DFT results

When an isolated pair of neutral Os and Tl atoms (lowest electronic state found, classical scattering by the repulsive part of the potential, Tl striking Os at rest, by laboratory energy) is calculated with scalar-relativistic r2SCAN (remark: not checked against measurements), the nuclear stopping cross section (at 207 eV) is 615 eV Å², the nuclear stopping cross section (at 622 eV) is 1220 eV Å², the nuclear stopping cross section (at 2074 eV) is 2400 eV Å² and the nuclear stopping cross section (at 6223 eV) is 4200 eV Å².